Computed values

formula  symmetry  case  theory  remark  result
Al3Sc  Pm-3m  Ga on Al's site, rich limits set by the pure elements or spontaneous vacancies, ignoring other compounds  RPBE on r2SCAN geometries  not checked against measurements  Ga impurity formation energy in the Al-rich limit, referenced to bulk Ga -0.03 eV; Ga impurity formation energy in the Sc-rich limit, referenced to bulk Ga -0.61 eV
an extra Ru atom in organosilicate glass (SiCOH) with two methyl groups to three Si  -  charge 0, mean over cells' lowest sites  r2SCAN meta-GGA  not checked against measurements; the glass is a bond-switching model  E_sol vs. bulk Ru 4.20 eV; insertion energy relative to an isolated Ru atom -2.07 eV
SiO2 glass of ordinary density modelled by the bond-switching method  -  one H2O molecule, most stable site in a single supercell, center 2.67 Å from the nearest unperturbed host atom, shortest guest–host distance d(H–O) = 1.87 Å  PBE0-D3(BJ) on r2SCAN+rVV10 geometries  not checked against measurements; the glass is a bond-switching model  solution energy E_sol (gas-phase reference, negative = bound) -0.49 eV
AlRh  Pm-3m  C at a vacancy trap on the Rh sublattice, C coordinated by 4 Al and 1 Rh, vacancy formation energy included, C from CH4 releasing H2, removed Rh referenced to elemental Rh  PBEsol on rescaled r2SCAN geometries  not checked against measurements  heat of solution without zero-point correction 6.29 eV; solution energy including r2SCAN zero-point energy 5.74 eV
amorphous Si3N4 with one added La atom  -  charge state 0, ground-state site in each structural model, averaged over models  r2SCAN+rVV10 on r2SCAN geometries  not checked against measurements; a learned potential made the glass; the guest binds to a flaw of the glass in some cells; charge or spin leaves the guest in some cells  E_sol vs. bulk La -1.58 eV; insertion energy relative to an isolated La atom -5.79 eV
one Cu interstitial in organosilicate glass (SiCOH) with one CH3 per Si  -  +2 charge state, Fermi level at the middle of the gap, averaged over supercells using the most stable site in each  PBEsol on r2SCAN geometries  not checked against measurements; the glass is a bond-switching model  E_sol vs. bulk Cu 5.81 eV; insertion energy relative to an isolated Cu atom 1.73 eV
NiSi  Pnma  B at a vacancy trap on the Si sublattice, B coordinated by 6 Ni and 2 Si, vacancy formation energy included, B from B2H6 releasing H2, removed Si referenced to elemental Si  PBEsol on rescaled r2SCAN geometries  not checked against measurements  heat of solution without zero-point correction 1.59 eV; solution energy including r2SCAN zero-point energy 1.22 eV
amorphous Ta2O5 with one added In atom  -  +1 charge state, Fermi level at the middle of the gap, averaged over supercells using the most stable site in each  r2SCAN meta-GGA  not checked against measurements; a learned potential made the glass  E_sol vs. bulk In -0.52 eV; insertion energy relative to an isolated In atom -2.92 eV
AlCo  Pm-3m  O at a vacancy trap on the Co sublattice, O with 1 Co and 4 Al neighbors, incl. Co vacancy formation, μ_O from H2O with H2 as product, μ_Co from pure Co  PBEsol on rescaled r2SCAN geometries  not checked against measurements; run without spin, though r2SCAN would give the crystal moments  heat of solution without zero-point correction 1.72 eV; solution energy including r2SCAN zero-point energy 1.50 eV
Zr  P6_3/mmc  N interstitial, preferred site, N with 6 Zr nearest neighbors, NH3 as N source and H2 as by-product  PBEsol on rescaled r2SCAN geometries  the same calculation in r2SCAN missed its lab check on heats of solution  heat of solution without zero-point correction -2.82 eV; solution energy including r2SCAN zero-point energy -3.24 eV
NbC  Fm-3m  interstitial Ru  optB86b-vdW on r2SCAN geometries  not checked against measurements  impurity formation energy of Ru with μ_Ru = E_bulk(Ru) 7.84 eV
hydrogenated amorphous silicon carbonitride (a-SiCN:H, 21 at.% H, Si46N32C26H28 cell)  -  one CH4 molecule, deepest energy well in a single cell, centered 1.74 Å from the closest atom of the undisturbed matrix, with a closest H–H contact of 2.13 Å  rev-vdW-DF2 on r2SCAN+rVV10 geometries  not checked against measurements; the glass is a bond-switching model; bonds of the glass change; for the intact gas, which may also react with the glass; counted from a lower form of the glass  solution energy E_sol (gas-phase reference, negative = bound) -0.29 eV
amorphous SiOCN with 11 at.% H (Si40O40N18C10H14 model)  -  one Kr atom, most stable site in a single supercell, center 2.85 Å from the nearest unperturbed host atom, shortest guest–host distance d(Kr–H) = 2.85 Å  rev-vdW-DF2 on r2SCAN+rVV10 geometries  not checked against measurements; the glass is a bond-switching model  solution energy E_sol (gas-phase reference, negative = bound) -0.24 eV
NbN  P-6m2  N-site Co  optB86b-vdW on r2SCAN geometries  not checked against measurements  solution energy of Co relative to bulk Co and N2 7.38 eV
AlNi  Pm-3m  B at a vacancy trap on the Ni sublattice, B coordinated by 8 Al and 6 Ni, vacancy formation energy included, B referenced to α-rhombohedral boron and removed Ni to elemental Ni  RPBE on rescaled r2SCAN geometries  not checked against measurements  heat of solution without zero-point correction 2.65 eV
Mo  Im-3m  S interstitial, lowest-energy site, S coordinated by 6 Mo, relative to gas-phase S2  RPBE on rescaled r2SCAN geometries  not checked against measurements  heat of solution without zero-point correction 3.41 eV; solution energy including r2SCAN zero-point energy 3.47 eV
AlTiN2  I4_1/amd  O at a vacancy trap on the N sublattice, O next to 3 Al and 3 Ti, including the vacancy's formation, O taken from O2 gas, removed N referred to the pure element  r2SCAN+rVV10 on rescaled r2SCAN geometries  not checked against measurements  heat of solution without zero-point correction -1.70 eV; solution energy including r2SCAN zero-point energy -1.67 eV
TaN  P-62m  O at a vacancy trap on the Ta sublattice, lowest-energy Ta site, O coordinated by 3 Ta and 6 N, vacancy formation energy included, O referenced to O2 gas and Ta to the pure element  PBEsol on rescaled r2SCAN geometries  not checked against measurements  heat of solution without zero-point correction 0.83 eV; solution energy including r2SCAN zero-point energy 0.89 eV
amorphous carbon-doped silicon oxide (SiCOH) with a methyl/Si molar ratio of two thirds (represented by Si27C18O45H54)  -  one NO molecule, most stable site in a single supercell, center 2.6 Å from the nearest unperturbed host atom, shortest guest–host distance d(O–H) = 2.54 Å  PBE0-D3(BJ) on r2SCAN+rVV10 geometries  not checked against measurements; the glass is a bond-switching model; the search can miss sites where the gas takes an electron or reacts  solution energy E_sol (gas-phase reference, negative = bound) -0.18 eV
non-crystalline GeS2  -  one H2 molecule, most stable site in a single supercell, center 3.26 Å from the nearest unperturbed host atom, shortest guest–host distance d(H–S) = 3.18 Å  rev-vdW-DF2 on r2SCAN+rVV10 geometries  not checked against measurements; a learned potential made the glass  solution energy E_sol (gas-phase reference, negative = bound) -0.12 eV
non-crystalline Si3N4  -  one He atom, most stable site in a single supercell, center 2.45 Å from the nearest unperturbed host atom, shortest guest–host distance d(He–N) = 2.49 Å  PBE0-D3(BJ) on r2SCAN+rVV10 geometries  not checked against measurements; a learned potential made the glass  solution energy E_sol (gas-phase reference, negative = bound) 0.16 eV
TaSi2  P6_222  Si-site Ag  RPBE on r2SCAN geometries  not checked against measurements  solution energy of Ag relative to bulk Ag and bulk Si 1.87 eV
HfN  Fm-3m  O interstitial, most favorable position, O surrounded by 4 Hf and 4 N atoms, supplied by H2O decomposition with H2 evolution  RPBE on rescaled r2SCAN geometries  not checked against measurements  heat of solution without zero-point correction 2.15 eV; solution energy including r2SCAN zero-point energy 1.99 eV
amorphous HfSiO4 with one added Rh atom  -  charge state 0, ground-state site in each structural model, averaged over models  DD-PBE0 on r2SCAN geometries  not checked against measurements; a learned potential made the glass  insertion energy relative to an isolated Rh atom -1.97 eV
amorphous AlN  -  one H2 molecule, at one cell's lowest site, centred 2.37 Å from the nearest atom of the undisturbed glass, closest contact H to N 2.21 Å  rev-vdW-DF2 on r2SCAN+rVV10 geometries  not checked against measurements; a learned potential made the glass; for the intact gas, which may also react with the glass  solution energy E_sol (gas-phase reference, negative = bound) 0.18 eV
CoSi2  Fm-3m  Co-site Ag, rich limits from the elemental reference phases or the onset of spontaneous vacancy formation, neglecting secondary compound phases  optB86b-vdW on r2SCAN geometries  not checked against measurements  Ag impurity formation energy in the Co-rich limit, referenced to bulk Ag 2.91 eV; Ag impurity formation energy in the Si-rich limit, referenced to bulk Ag 1.57 eV
amorphous SiBCN with 8 at.% H (Si28B24N54C8H10 model)  -  one N2 molecule, most stable site in a single supercell, center 3 Å from the nearest unperturbed host atom, shortest guest–host distance d(N–H) = 2.62 Å  PBE0-D3(BJ) on r2SCAN+rVV10 geometries  not checked against measurements; the glass is a bond-switching model; for the intact gas, which may also react with the glass  solution energy E_sol (gas-phase reference, negative = bound) -0.33 eV
MoP  P-6m2  H at a vacancy trap on the Mo sublattice, H coordination: 2 Mo, incl. E_f(V_Mo) vs. elemental Mo, H source: H2 gas  PBEsol on rescaled r2SCAN geometries  not checked against measurements  heat of solution without zero-point correction 2.29 eV; solution energy including r2SCAN zero-point energy 2.35 eV
Ti5Si3  P63/mcm  interstitial O, most stable site, O next to 6 Ti, O taken from H2O with release of H2  r2SCAN meta-GGA  not checked against measurements  heat of solution without zero-point correction -3.22 eV; heat of solution with zero-point correction -3.46 eV
Al2Au  Fm-3m  O interstitial, lowest-energy site, O coordinated by 2 Al, relative to gas-phase O2  r2SCAN+rVV10 on rescaled r2SCAN geometries  not checked against measurements  heat of solution without zero-point correction -1.91 eV; solution energy including r2SCAN zero-point energy -1.88 eV
Si30B8O72 glass (a borosilicate with cation ratio B:Si = 4:15)  -  one Ar atom, most stable site in a single supercell, center 3.22 Å from the nearest unperturbed host atom, shortest guest–host distance d(Ar–O) = 3.27 Å  rev-vdW-DF2 on r2SCAN+rVV10 geometries  not checked against measurements; the glass is a bond-switching model  solution energy E_sol (gas-phase reference, negative = bound) -0.24 eV
non-crystalline SiO2 with 1 mol of OH per 6 mol of Si (simulation cell Si36O75H6)  -  one HCl molecule, most stable site in a single supercell, center 2.49 Å from the nearest unperturbed host atom, shortest guest–host distance d(H–O) = 1.69 Å  PBE0-D3(BJ) on r2SCAN+rVV10 geometries  not checked against measurements; the glass is a bond-switching model  solution energy E_sol (gas-phase reference, negative = bound) -0.47 eV